calcium copper gold oxide (Ca<sub>2</sub>CuAuO<sub>4</sub>) (space group P4/mmm, #123) by r²SCAN => enthalpy of formation -1.8 eV atom⁻¹
LiScAuIn (space group F-43m) by PBEsol => lowest zone-center optical phonon frequency (negative if imaginary) 132.7 1/cm, birefringence n<sub>∥</sub> − n<sub>⊥</sub> relative to the optic axis 0.000
Ga<sub>2</sub>Al<sub>5</sub>P<sub>4</sub>Sb<sub>3</sub> (space group R3m, #160) by SevenNet-l3i5 (machine-learned potential) => G<sub>H</sub> 29.82 GPa, modulus of elasticity (Hill average) 77.13 GPa, elastic stiffness c11 104.5 GPa, elastic stiffness c12 40.36 GPa, elastic stiffness c13 39.14 GPa, elastic stiffness c33 113.2 GPa
lutetium silver fluoride (LuAgF<sub>4</sub>) (space group P4/mmm, #123) by PBEsol => enthalpy of formation -3.0 eV atom⁻¹
Cd<sub>5</sub>ZnSTe<sub>5</sub> (space group P3m1, #156) by PBEsol (remark: without LO-TO splitting) => top zone-centre optical mode 271 1/cm
Hf2PbGeO8 (space group Cmmm) by r²SCAN => V/N 12 Å3/atom
calcium mercury fluoride (CaHgF<sub>4</sub>) (space group P4/mmm, #123), 1 + 1 superlattice by DSH => theoretical energy band gap 7.0 eV
Hf-Cr-Ag compound HfCrAg (space group P4/nmm, #129), on the lattice of HfNbAg by HSE03 => theoretical energy band gap 0.0 eV